Simulation summary

Calculations on CoCl3 in P-31m with r²SCAN+rVV10 yield a lattice constant a of 5.715 Å, a lattice constant c of 5.750 Å, a density of 3.375 g/cm³, a mean distance to the nearest neighbour of 2.239 Å and a mean spacing of the layers of 5.750 Å.
Calculations on Pd7Au5 in C2/m with EAM (force field) yield a lowest optical phonon at the zone centre (negative if imaginary) of 43.41 cm⁻¹.
Calculations on Sn4In4RuMn3 in P4, #75 with r2SCAN yield a density of states within about 0.4 eV of the Fermi level of 0.469 states/eV per atom, a spin polarisation near the Fermi level of -20.07 % and a largest spin moment on one atom of 3.443 μB.
With PBEsol+DMFT, we obtain for the ZnNiBe6(11-20) surface in R-3m, #166 (5.5-Å-thick slab) a largest lasting moment of a d shell in the paramagnet of 0.045 μB, a largest instantaneous moment of a d shell of 0.864 μB and a mass enhancement of the quasiparticles of 1.054.
Calculations on the ReSrO3(110) surface in C2/m, #12 (15.6-Å-thick slab) with HSEsol+SOC yield an ionization energy of 4.06 eV.
Calculations on SnHfSrRaO6 in F-43m, #216 with PBEsol yield a calculated widest gap near the Fermi level of 3.826 eV and a calculated gap between filled and empty levels of 3.826 eV.
Calculations on a tungsten atom occupying a titanium lattice site in GaTi2 in I4/mmm, #139 (1 of 18 replaced) with PBEsol yield a density of states within about 0.4 eV of the Fermi level of 0.941 states/eV per atom.
With PBEsol, we obtain for the (110) surface of Hf4CoAg in P4/mmm (4.5 Å film) a mean distance to the nearest neighbour of 2.611 Å, a distance between the film's outermost nuclei of 2.140 Å and a shortest distance between two atoms of 2.439 Å.
With r2SCAN, we obtain for the SnIn(110) surface in I41/amd, #141 (8.6-Å-thick slab) a work function of 3.90 eV.
Calculations on a bismuth atom occupying a copper lattice site (site 1 of 2) in Cu3SbS4 in Pmn21, #31 (1 of 12 replaced) with HSE12s yield a density of states within about 0.4 eV of the Fermi level of 0.002 states/eV per atom.
With PBEsol, we obtain for AlNi3Te4 in I-42m, #121 a density of states within about 0.4 eV of the Fermi level of 0.798 states/eV per atom.
With PBEsol, we obtain for a neutral vacancy on the silicon sublattice (site 1 of 3) in ordered Ge1.5Si1.5N4 in Cc, #9 (28 atoms/cell) a net spin moment of the cell of 4 μB and a largest spin moment on one atom of 0.634 μB.
Calculations on a cobalt atom occupying a copper lattice site in Cu2Ni3La in P6/mmm, #191 (1 of 12 replaced) with PBEsol yield a substitution energy of 0.45 eV.
Calculations on a zinc atom occupying a mercury lattice site (site 1 of 2) in Hg6BeTe7 in R3, #146 (1 of 12 replaced) with r2SCAN yield a lattice constant a of 11.96 Å, a lattice constant c of 11.09 Å, a mean distance from the doped site to its 4 nearest neighbours of 2.670 Å and a change in volume per atom of -1.601 %.
With HSE06, we obtain for the (010) surface of HfZr2TiO8 in Imm2 (10.1 Å film) (remark: doubtful: it includes the strain energy of another functional's geometry) a surface energy of 1.07 J/m².
Calculations on a rhodium atom occupying a tantalum lattice site in ditantalum silicide (Ta2Si) in I4/mcm, #140 (1 of 16 replaced) with PBEsol yield a lattice constant a of 6.115 Å, a lattice constant c of 5.023 Å, a mean distance from the doped site to its 15 nearest neighbours of 2.989 Å and a change in volume per atom of -1.026 %.
Calculations on Au3Sr2 in Cmcm, #63 with PET-OMAD-S (machine-learned potential) yield a shear modulus (Hill average) of 17.29 GPa, a Young's modulus (Hill average) of 46.31 GPa, a highest zone-centre vibration of the computed cell of 139.3 cm⁻¹, a Poisson's ratio (Hill average) of 0.339, a longitudinal speed of sound in a polycrystal of 2.712 km/s and a transverse speed of sound in a polycrystal of 1.338 km/s.
With r2SCAN, we obtain for a neutral vacancy on the strontium sublattice in Ag4Sr2SbAs3 in P-4m2, #115 (pure-element reservoirs, 30-atom supercell) a formation energy of 3.94 eV.
With r2SCAN, we obtain for PtPd3Fe12 in Im-3m, #229 a magnetic moment of 2.31 μB per atom.
With rev-vdW-DF2, we obtain for Cu4Rh3 in I4/mmm, #139 (remark: doubtful: it includes the strain energy of another functional's geometry) a formation energy of 0.07 eV per atom.
With HSE06, we obtain for a zinc atom occupying a gold lattice site in Heusler InAu2Zr (1 of 16 replaced) a density of states within about 0.4 eV of the Fermi level of 0.304 states/eV per atom.
With PBEsol, we obtain for a silver atom occupying a sodium lattice site (site 1 of 2) in TlLiNa2Cl6 in R3, #146 (1 of 6 replaced) a substitution energy of 2.86 eV.
With PBEsol+DMFT, we obtain for an arsenic atom occupying a sulfur lattice site (site 1 of 4) in VWS4 in P-3m1, #164 (1 of 24 replaced) a largest lasting moment of a d shell in the paramagnet of 0.536 μB and a largest instantaneous moment of a d shell of 1.831 μB.
Calculations on a neutral vacancy on the indium sublattice (next to 10 Ag and 2 Sb) in SnIn3Ag10Sb2 in Pm, #6 (pure-element reservoirs, 32-atom supercell) with SevenNet-0 (machine-learned potential) yield a formation energy of 0.57 eV.